Simulation summary

Q: What does r2SCAN+rVV10 give for a shorted capacitor of wurtzite Al0.67Sc0.33N (0001) on Mo(110) and under W(110) (8 cation planes thick, ordered alloy with zigzag chains of the rarer cation, bcc Mo and bcc W strained to fit the film, abrupt single-domain model, polarized away from the top interface, at the interface that the polarization points away from) (remark: not checked against measurements)?
A: The areal density of contacts from the film's Sc to the electrode's W is 15.7 per nm², the shortest length of contacts from the film's Sc to the electrode's W is 2.70 Å and the mean length of contacts from the film's Sc to the electrode's W is 3.31 Å.